Simulation summary

r²SCAN+rVV10 run on Ag2NpSe3 in P31m, no. 157 finished: Ag–Se nearest-neighbor distance = 2.58 angstrom, Np–Se nearest-neighbor distance = 2.81 angstrom
r²SCAN run on C2Pr2W in P42/mnm, no. 136 finished: W–C nearest-neighbor distance = 2.07 angstrom, Pr–C nearest-neighbor distance = 2.52 angstrom
r²SCAN run on Mg2Sn5 in Pmmn finished: smallest tin–tin separation d_min = 3.02 angstrom, Mg–Sn nearest-neighbor distance = 3.09 angstrom
r²SCAN run on AcO8PaSi2 in I-4m2, no. 119 finished: Si–O nearest-neighbor distance = 1.63 angstrom, Pa–O nearest-neighbor distance = 2.34 angstrom, Ac–O nearest-neighbor distance = 2.45 angstrom
r²SCAN+U run on FeInF5 in Immm finished: Fe–F nearest-neighbor distance = 1.90 angstrom, In–F nearest-neighbor distance = 2.00 angstrom
r²SCAN run on NaS2Tb in R-3m, no. 166 finished: Tb–S nearest-neighbor distance = 2.76 angstrom, Na–S nearest-neighbor distance = 2.92 angstrom
r²SCAN+rVV10 run on Br12Cs4KMg3 in Im-3m, no. 229 finished: Mg–Br nearest-neighbor distance = 2.51 angstrom, K–Br nearest-neighbor distance = 2.99 angstrom, Cs–Br nearest-neighbor distance = 3.89 angstrom
r²SCAN+U+rVV10 run on Fe2OsCl8 in P1 finished: Os–Cl nearest-neighbor distance = 2.30 angstrom, Fe–Cl nearest-neighbor distance = 2.33 angstrom
r²SCAN run on Al2RhZn in I-4m2, no. 119 finished: Rh–Al nearest-neighbor distance = 2.65 angstrom, Zn–Al nearest-neighbor distance = 2.65 angstrom
r²SCAN run on Co4Rh in I4/m, no. 87 finished: smallest cobalt–cobalt separation d_min = 2.42 angstrom, Co–Rh nearest-neighbor distance = 2.57 angstrom
r²SCAN+rVV10 run on Tl2Pb3CeSe6 in C2/m finished: Ce–Se nearest-neighbor distance = 2.86 angstrom, Pb–Se nearest-neighbor distance = 2.95 angstrom, Tl–Se nearest-neighbor distance = 3.17 angstrom
r²SCAN run on BeCaCl4 in I41/amd, no. 141 finished: Be–Cl nearest-neighbor distance = 2.02 angstrom, Ca–Cl nearest-neighbor distance = 2.85 angstrom
r²SCAN+rVV10 run on Cl2ITl3 in Immm, no. 71 finished: Tl–Cl nearest-neighbor distance = 3.14 angstrom, Tl–I nearest-neighbor distance = 3.32 angstrom
r²SCAN run on CuGa2PdSc4 in R-3m, no. 166 finished: Sc–Ga nearest-neighbor distance = 2.83 angstrom, Sc–Cu nearest-neighbor distance = 2.85 angstrom, Sc–Pd nearest-neighbor distance = 2.87 angstrom
r²SCAN+U run on BaLaMnO4 in Pnma finished: Mn–O nearest-neighbor distance = 1.87 angstrom, La–O nearest-neighbor distance = 2.42 angstrom, Ba–O nearest-neighbor distance = 2.70 angstrom
r²SCAN run on AgCrNpO6 in P-31c finished: Cr–O nearest-neighbor distance = 1.89 angstrom, Np–O nearest-neighbor distance = 2.05 angstrom, Ag–O nearest-neighbor distance = 2.33 angstrom
r²SCAN+U run on Cu2NaO2 in Pnma, no. 62 finished: Cu–O nearest-neighbor distance = 1.85 angstrom, Na–O nearest-neighbor distance = 2.29 angstrom
r²SCAN run on Ag2AuBa3Sr3 in P-62m, no. 189 finished: Sr–Au nearest-neighbor distance = 3.38 angstrom, Sr–Ag nearest-neighbor distance = 3.43 angstrom, Ba–Au nearest-neighbor distance = 3.61 angstrom
r²SCAN run on Ba3SrTc2N6 in P-3m1 finished: Tc–N nearest-neighbor distance = 1.77 angstrom, Sr–N nearest-neighbor distance = 2.56 angstrom, Ba–N nearest-neighbor distance = 2.76 angstrom
r²SCAN run on Co2Ga3Hf in P6/mmm, no. 191 finished: Co–Ga nearest-neighbor distance = 2.43 angstrom, Hf–Co nearest-neighbor distance = 2.88 angstrom
r²SCAN run on Y2ScMg8 in C2/m finished: smallest magnesium–magnesium separation d_min = 3.01 angstrom, Sc–Mg nearest-neighbor distance = 3.03 angstrom, Y–Mg nearest-neighbor distance = 3.25 angstrom
r²SCAN run on AuPd3Zr8 in P4/mmm, no. 123 finished: Zr–Pd nearest-neighbor distance = 2.89 angstrom, Zr–Au nearest-neighbor distance = 2.99 angstrom
r²SCAN run on BaCaMg in Imma, no. 74 finished: Ca–Mg nearest-neighbor distance = 3.53 angstrom, Ba–Mg nearest-neighbor distance = 3.93 angstrom
r²SCAN run on B6H2O13Sr3 in P-1, no. 2 finished: H–O nearest-neighbor distance = 0.97 angstrom, B–O nearest-neighbor distance = 1.34 angstrom, Sr–O nearest-neighbor distance = 2.43 angstrom